Y₈P₃S₄ (space group C2/m, monoclinic) by r2SCAN meta-GGA -> calculated density 4.49 g/cm^3, signed distance to the hull of all other phases (positive above) 16 meV atom⁻¹, energy of cohesion 5.67 eV/atom, electronic DOS g(E_F) 0.36 per eV per atom
Au₂SbAsTe₂ (space group P2₁/c, monoclinic) by r2SCAN+rVV10 -> calculated density 8.97 g/cm^3, signed distance to the hull of all other phases (positive above) 5 meV atom⁻¹, energy of cohesion 3.13 eV/atom
Cs6Cd6Te11 (space group P1) by r2SCAN+rVV10 -> calculated density 5.13 g/cm^3, signed distance to the hull of all other phases (positive above) 24 meV atom⁻¹, energy of cohesion 2.61 eV/atom
Mn₄Li₇As₆ (space group Pmm2, orthorhombic) by r2SCAN meta-GGA -> calculated density 3.73 g/cm^3, signed distance to the hull of all other phases (positive above) 100 meV atom⁻¹, energy of cohesion 3.02 eV/atom, electronic DOS g(E_F) 0.26 per eV per atom